Calculated properties

BLYP gives a neutral Cd vacancy (site 3 of 3) in Pb4Cd3SnSe8 [Pm] (32-atom cell, from the pure elements) (remark: doubtful: it includes the strain energy of another functional's geometry) a formation energy of 1.24 eV.

DFT-PBEsol predicts that neutral Si_i in cubic BaSi2 [P4332] (in the silicon-rich limit, using a cell of 24 atoms) has a formation energy of 2.37 eV.

DFT (LDA) gives neutral Vac_S in cattierite (CoS2) (in the cobalt-rich limit, using a cell of 24 atoms) (remark: doubtful: it includes the strain energy of another functional's geometry) a formation energy of 1.62 eV.

r2SCAN-L gives neutral Vac_Pd (site 5 of 6) in tetragonal Pd15AuIn4 [P4/mmm] (40-atom supercell, referenced to the pure elements) (remark: doubtful: it includes the strain energy of another functional's geometry) a formation energy of 0.81 eV.